First-principles data

With DFT (r2SCAN), we obtain for S impurity at the Σ7 (321)[-111] symmetric tilt grain boundary of face-centered cubic Ir (substitutional at the most compressed Ir site, one solute per 0.83 nm²) (remark: this method missed its lab check) an impurity segregation energy with respect to the substitutional position in bulk Ir (negative = attractive) of -0.18 eV.
With RPBE//rev-vdW-DF2, we obtain for the decomposition of adsorbed SiIOC(CH3)(CHC(CH3)(O)) to adsorbed SiOC(CH3)(CHC(CH3)(O)) and an adsorbed iodine atom on the silicon-terminated (011) surface of IrSi (indexed with b < a < c) a forward activation barrier from the adsorbed reactant of 0.76 eV.
With HSE06-D3(BJ)//r2SCAN+rVV10, we obtain for aniline adsorbed on Si(110) covered by a monolayer of hydrogen (one atom bound to each uppermost Si) (surface cell area 1.25 nm²) (remark: not checked against measurements) an adsorption energy for molecular (undissociated) adsorption, negative if favorable of -0.57 eV.
With rev-vdW-DF2//r2SCAN+rVV10, we obtain for the etch step *MoF4 + *F → MoF5(g) (the Mo is an adatom, and takes F from the terrace) on Mo(110) with a terrace F coverage of 3.6 nm⁻² (1.12 nm² supercell) (remark: not checked against measurements; a higher saddle may lie on the way; its electronic state is in doubt; the open-shell product is less sure) an overall barrier including desorption (largest rise from any state to a later one) of 4.93 eV.
With optB88-vdW//rev-vdW-DF2, we obtain for H atom transfer from adsorbed CH2CH to the Si-terminated Mo3Si(110) surface, leaving C2H2* (remark: not checked against measurements) a ΔE of reaction with adsorbates at infinite separation of 0.43 eV.
Calculations on an extra magnesium atom in porous organosilicate glass (SiCOH) with a 2:3 methyl-to-Si ratio (charge q = +2, average of all cells) with DFT (r2SCAN) (remark: the glass is a bond-switching model) yield a QTAIM charge of Mg at the start of migration of 1.78 e, a net spin moment at the start of migration of 0 μ_B, a nearest-neighbor distance of Mg in the initial state of migration of 2.04 Å and a lattice strain energy of the amorphous network before the migration jump of 2.35 eV.
With ωB97M-V//r2SCAN+rVV10, we obtain for the reaction O-AlCl2* + NH3 → O-AlCl(NH2)* + HCl (co-reactant's ligand exchange; following O-H* + AlCl3 → O-AlCl2* + HCl; the grafted Al is bonded to one O and one OH of the surface) on α-cristobalite SiO2(101) with 4.9 single silanols per nm² (1.63 nm² cell) (remark: r2SCAN+rVV10 missed its lab check on barriers; a higher saddle may lie on the way; no saddle was found) a surface reaction barrier from the adsorbed reactant, E_act of 1.69 eV.
Calculations on the formation of [Ru(C2H3O2)(H2O)5]⁺ from [Ru(H2O)6]²⁺ and C2H3O2⁻ with release of H2O in aqueous solution (ligand, in any protonation state: acetate) with PBE0-D3(BJ)/SMD//B3LYP-D4 with no outer waters (remark: the same calculation in ωB97M-V/SMD missed its lab check; the method's mean absolute error on like measurements is 8.8 log units) yield a log K for binding at 25 °C of 8.8.
With CCSD(T)//ωB97X-D3(BJ), we obtain for the gas-phase ion-pair formation e⁻ + CoCl → Co⁺ + Cl⁻ + e⁻ (remark: not checked against measurements; spin-contaminated) a thermochemical threshold Eth(0 K) of 7.82 eV.
With r2SCAN on HSE06 geometries, we obtain for As on C's site next to a vacancy of C in C [Fd-3m] (charge +1, spin 1, about D3d symmetry, nucleus: C with 4 C at 1.53 to 1.55 Å, 2.44 Å from the atom with the most spin, mean of 12 alike) an atomic spin population (Voronoi partitioning) of 0.019 electrons.
With ωB97M(2) with measured sublimation enthalpies, we obtain for the reaction Rh(CH2CHCH2)3(g) + 9/2 N2H4(g) → Rh(s) + 6 HCN(g) + 15/2 H2(g) + 3/2 N2(g) + 3 CH4(g) (remark: the same calculation in ωB97M-V missed its lab check) a ΔrH(298 K) of -0.70 eV.
With HSE06 on r2SCAN geometries, we obtain for an H atom (neighbours Zn at 1.76 Å (which has 5 O); nearest O at 2.26 and 2.46 Å) with the most spin in its sphere at interstitial H (charge 0; as H on metal; nearest metals Zn at 1.8 Å, Ga at 2.6 Å, Ga at 2.7 Å, Ga at 2.9 Å and Zn at 3.1 Å) in amorphous InGaZnO_x (In/Ga/Zn molar ratio 2/3/1) (remark: a learned potential made the glass; this form is never the stable one in HSE06) a s-projected atomic spin population (PAW sphere) of 0.289 electrons.